Computed values

HoAuSn in P63mc, #186 by r²SCAN -> bulk modulus 88 GPa